Computed values

r2SCAN gives Au₄Ni₃ (I4/mmm) (remark: doubtful: it includes the strain energy of another functional's geometry) a ΔE_f of 0.08 eV per atom.

r2SCAN predicts that yttrium disilicide (YSi₂) (Cmcm) has a ΔE_f of -0.52 eV per atom.

LDA gives Hg₄MnSe₄Te (I-4) a ΔE_f of -0.14 eV per atom.

PET-OMAD-S (machine-learned potential) predicts that Cd₅S₆SeZn₂ (R3m) has a ΔE_f of -0.66 eV per atom.

In the lab, SiP (Cmc21) shows a formation enthalpy of -61.9 kJ/mol (298 K). SevenNet-0 (machine-learned potential) gives silicon phosphide (SiP) (P6₃mc) (remark: doubtful: it includes the strain energy of another functional's geometry) a ΔE_f of 0.08 eV per atom.

HSE06 gives CuNa₆S₄ (P6₃mc) (remark: doubtful: it includes the strain energy of another functional's geometry) a ΔE_f of -0.97 eV per atom.

HSE06 gives HgSeSn₂Te₂ (Imm2) a ΔE_f of -0.22 eV per atom.

r2SCAN gives Ag₂S₂SnTe (Imm2) a ΔE_f of -0.27 eV per atom.

AM05 gives Al₂InPo₄Tl (P4/nbm) (remark: doubtful: it includes the strain energy of another functional's geometry) a ΔE_f of -0.19 eV per atom.

LDA predicts that PSYZn (R-3m) (remark: doubtful: it includes the strain energy of another functional's geometry) has a ΔE_f of -1.24 eV per atom.

HSE06 predicts that Al₃Cu₂Ir (P4/mmm) (remark: doubtful: it includes the strain energy of another functional's geometry) has a ΔE_f of -0.52 eV per atom.

r2SCAN predicts that Au₂InSn (Cm) has a ΔE_f of -0.12 eV per atom.

r2SCAN predicts that Ge₂La₃Sn₄ (C2/m) has a ΔE_f of -0.64 eV per atom.

vdW-DF-C09 gives GeIn₂O₆Zn (R3) (remark: doubtful: it includes the strain energy of another functional's geometry) a ΔE_f of -1.69 eV per atom.

SOGGA gives ZrAuF6 (Fm-3m) a ΔE_f of -2.46 eV per atom.

PBEsol predicts that Ir₂NbSb₂Y (Pmn2₁) has a ΔE_f of -0.76 eV per atom.